DFT results

| Crystal | Symmetry | System | Method | Remark | Result |
|---|---|---|---|---|---|
| FeSbO4 (iron antimonate) | I4_1md, tetragonal | +2.4% (001) biaxial strain | MVS | - | largest spin moment on one atom 4.139 μB |
| W2Fe3P | P6_3/mmc, hexagonal | - | DFT-PBEsol | - | density of states within about 0.4 eV of the Fermi level 1.235 states/eV per atom; spin polarisation near the Fermi level -24.93 %; largest spin moment on one atom 0.692 μB; magnetocrystalline anisotropy (positive for an easy axis) -0.121 meV/atom; magnetocrystalline anisotropy per volume (positive for an easy axis) -1.665 MJ/m³; orbital moment of the most magnetic element 0.043 μB |
| C5H3I2N | Fmm2, orthorhombic | - | BEEF-vdW | - | shear modulus (Hill average) 2.60 GPa; Young's modulus (Hill average) 6.84 GPa; Poisson's ratio (Hill average) 0.317 |
| Mg3Pb4S3Se4 | R3m, rhombohedral | - | DFT-PBEsol | - | volume 23.6 Å³ per atom |
| ordered Sr2AsCl0.5Br0.5 | P2/m, monoclinic | ordered, space group P2/m, 46% unlike pairs | DFT-PBEsol | - | theoretical band gap 1.23 eV |
| Te (tellurium) | P3_121, trigonal | under +5.4% shear between [11-20] and [1-100] | r2SCAN+D3(BJ) | - | energy relative to the unstrained cell 3.839 meV/atom; shear stress 0.666 GPa |
| MgZrTe2 | P6_3/mmc, hexagonal | - | TM | - | volume 24.6 Å³ per atom |
| FeCoNi2 | Pmm2, orthorhombic | - | DFT-PBEsol | - | theoretical band gap 0.00 eV |
| Sc2HfZr3Zn6 | I4mm | - | DFT-r2SCAN | - | density of states within about 0.4 eV of the Fermi level 0.651 states/eV per atom |
| Pt3Ni3Ge4 | Cm, monoclinic | at 5 GPa | BLYP | - | density of states within about 0.2 eV of the Fermi level 0.418 states/eV per atom |
| ScO2 (scandium dioxide) | I4_1/amd, tetragonal | - | r2SCAN+rVV10 | - | density of states within about 0.2 eV of the Fermi level 1.426 states/eV per atom; energy relative to the C2/m structure 544.8 meV/atom |
| ordered Hf0.5Zr0.5S1.25Se0.75 | Pm, monoclinic | under +3% shear between [100] and [010] | r2SCANh | - | theoretical smallest direct gap 1.352 eV |
| BaTiSe3 (barium titanium selenide) | P6_3/mmc, hexagonal | uniaxially strained by -1% along [0001] | vdW-DF-cx | doubtful | density of states within about 0.2 eV of the Fermi level 0.385 states/eV per atom |
| C10H6As4O4 | Fmmm, orthorhombic | -1.2% (001) biaxial strain | DFT-r2SCAN | - | density of states within about 0.4 eV of the Fermi level 0.056 states/eV per atom |
| ordered Mg0.25Hg0.25Zn0.5Se0.5S0.5 | Cm, monoclinic | - | DFT-HSE06 | - | elastic Debye temperature 245.9 K |
| Sc2CrCo9 | P4/mmm | - | PET-OMat-S (machine-learned potential) | - | bulk modulus 124 GPa |
| ordered WVS2.5Te1.5 | Pm, monoclinic | - | rev-vdW-DF2 | - | formation energy -0.65 eV per atom |
| Ba2Nb5O9 | P4/mmm, tetragonal | +3% (001) biaxial strain | DFT-r2SCAN | - | density of states within about 0.4 eV of the Fermi level 0.196 states/eV per atom; energy relative to the unstrained cell 29.87 meV/atom; mean in-plane stress, positive in tension 11.16 GPa |
| ordered KTa0.5Nb0.5O3 | Imm2, orthorhombic | - | DFT-PBEsol | - | formation energy -2.70 eV per atom |
| C2H6Se6 | P2_1/c, monoclinic | - | r2SCAN+D3(BJ)-ATM | - | mean electron effective mass 1.52 electron masses |
| AgCu6Ge | P-6m2, hexagonal | - | DFT-HSE06 | - | theoretical band gap 0.00 eV |
| NbWMn4 | P-3m1, trigonal | +1% (0001) biaxial strain | r2SCAN+SOC | doubtful: the average over energy may be far from the value at the Fermi level itself, and can even change the other way | density of states within about 0.4 eV of the Fermi level 1.308 states/eV per atom |
| COS (carbonyl sulfide) | R3m, rhombohedral | - | PBEsol+D3(BJ) | - | theoretical band gap 5.09 eV |
| Ge2Pb3ZnO6 | P4mm, tetragonal | - | TASK | - | theoretical band gap 1.80 eV |